Within PBE0@PBE, SiGe2N4(010) surface (P21/m) (t_film = 4.5 Å) is found to have a VBM depth below vacuum of 7.21 eV. Within DFT-PBEsol, wurtzite gallium monophosphide(11-20) surface (P63mc) (t_film = 7.7 Å) is found to have a VBM depth below vacuum of 5.55 eV. In experiments on GaP (F-43m), the ionisation energy is 6.01 eV. zinc-blende indium monoantimonide(110) surface (F-43m) (t_film = 13.8 Å) was studied in vdW-DF-C09, where its VBM depth below vacuum equals 4.45 eV. As measured, it has an ionisation energy of 4.77 eV (single crystal, (110) face, 300 K, p-type, 5e14 cm-3, photoelectric emission). Within DFT-PBEsol, AuCuIn2O4(010) surface (C2/m) (t_film = 5.0 Å) is found to have a VBM depth below vacuum of 4.63 eV. Within DFT-r2SCAN, zinc-blende mercury(II) selenide(110) surface (t_film = 8.7 Å) is found to have a VBM depth below vacuum of 5.54 eV. As measured, HgSe (F-43m) has an ionisation energy of 5.8 eV (photoelectric threshold). A free-standing 2D crystal of Ge3Si3P4As2 (Cm) (1 layer thick) was studied in PBE+D3(BJ) (remark: doubtful), where its VBM depth below vacuum equals 5.48 eV. zinc-blende SnGe(110) surface (8.6 Å film with H-terminated surfaces) was studied in DFT-PBE, where its VBM depth below vacuum equals 4.40 eV. A (110)-oriented surface of niobium(III) nitride (NbN) (I41md) (t_film = 5.1 Å) was studied in DFT-HSE06, where its VBM depth below vacuum equals 3.10 eV. Within DFT-PBE, arsenopyrite iron arsenide sulfide(100) surface (t_film = 15.6 Å) (remark: doubtful) is found to have a VBM depth below vacuum of 4.86 eV. A free-standing 2D crystal of BiSbTe3 (P2/m) (2 monolayers) was studied in HSE06@PBE, where its VBM depth below vacuum equals 4.84 eV. A sheet of MoSeTe (P63mc) (1 layer) was studied in DFT (LDA) (remark: doubtful), where its VBM depth below vacuum equals 5.06 eV. SnSiGe2(11-20) surface (R3m) (8.3 Å film with H-terminated surfaces) was studied in DFT-PBE, where its VBM depth below vacuum equals 4.58 eV.